DFT results

At the LDA level, rhombohedral Bi₃InS₆ in R3m, rhombohedral shows a mean electron effective mass of 0.20 electron masses.

According to mBJ, rhombohedral Cs₂B₂ZrO₆ in R3̄m, rhombohedral (remark: doubtful) has a mean electron effective mass of 1.74 electron masses.

At the optB88-vdW level, orthorhombic HgZn₂Te₃ in Imm2, orthorhombic (remark: doubtful: the gap is so narrow that the bands may be inverted) shows a mean electron effective mass of 0.02 electron masses.

According to r²SCAN, ScZnAsO in P4/nmm has a mean electron effective mass of 1.61 electron masses.

At the r²SCAN level, tetragonal ordered Sn₀.₂Si₀.₈C in I4̄, tetragonal (remark: doubtful) shows a mean electron effective mass of 0.31 electron masses.

At the LDA level, orthorhombic ordered Cd₀.₈Mg₀.₂Se₀.₈Te₀.₂ in Imm2, orthorhombic shows a mean electron effective mass of 0.06 electron masses.

At the GGA-PBEsol level, trigonal ordered Mg₀.₅Zn₀.₅Se in P3m1, trigonal shows a mean electron effective mass of 0.13 electron masses.

According to GGA-PBEsol, rhombohedral Zn₇Se₅Te₂ in R3m, rhombohedral has a mean electron effective mass of 0.08 electron masses.

At the GGA-PBEsol level, monoclinic La₃YIn₄S₁₂ in Pm, monoclinic shows a mean electron effective mass of 0.75 electron masses.

At the r²SCAN+rVV10 level, monoclinic SrLi₂GeS₂Se₂ in C2, monoclinic shows a mean electron effective mass of 0.41 electron masses.

At the GGA-PBEsol level, monoclinic Sc₂LaBiO₆ in Cc, monoclinic shows a mean electron effective mass of 0.68 electron masses.

According to r²SCAN, tetragonal Cs₂GeF₄Br₂ in I4/mmm, tetragonal has a mean electron effective mass of 0.65 electron masses.

At the r²SCAN level, tetragonal ordered Mg₀.₈Zn₀.₂Te in I4̄m2, tetragonal shows a mean electron effective mass of 0.21 electron masses.

According to GGA-PBEsol, orthorhombic NbVO₅ in Ama2, orthorhombic has a mean electron effective mass of 0.77 electron masses.

According to mBJ, monoclinic In₂AlP₂Sb in Cm, monoclinic has a mean electron effective mass of 0.13 electron masses.

At the r²SCAN level, monoclinic Cs₂Rb₂TlBr₅ in C2, monoclinic (remark: doubtful) shows a mean electron effective mass of 0.71 electron masses.

According to r²SCAN+D4, tetragonal AuGaS₂ in I4̄2d, tetragonal has a mean electron effective mass of 0.09 electron masses.

According to GAM, tetragonal YHf₂TaO₈ in I4̄m2, tetragonal has a mean electron effective mass of 1.42 electron masses.

According to HSE12s+SOC, orthorhombic Cs₂Ag₂TiS₄ in C222, orthorhombic has a mean electron effective mass of 0.71 electron masses.

At the r²SCAN level, trigonal Ti₂SnPtS₈ in P3m1, trigonal shows a mean electron effective mass of 0.93 electron masses.

According to GGA-PBEsol, monoclinic Sr₅MgO₆ in C2/m, monoclinic (remark: doubtful) has a mean electron effective mass of 0.53 electron masses.

At the GGA-PBEsol level, monoclinic Cd₂HgSeTe₂ in C2, monoclinic (remark: doubtful) shows a mean electron effective mass of 0.26 electron masses.

According to MVS, orthorhombic CaAg₂SiS₄ in I222, orthorhombic has a mean electron effective mass of 0.33 electron masses.

According to GGA-PBEsol, monoclinic Ag₃ZrF₇ in Cm, monoclinic has a mean electron effective mass of 0.71 electron masses.